First-principles data

Compound  Space group  System  Theory  Result
Cd7Se5Te2  #160  -  Stillinger-Weber (force field)  softest optical mode frequency at q = 0 (negative if unstable) 26.22 cm-1
ScZr5 intermetallic  #8  at 1 GPa  r²SCAN  cell volume per atom 23.3 Å^3/atom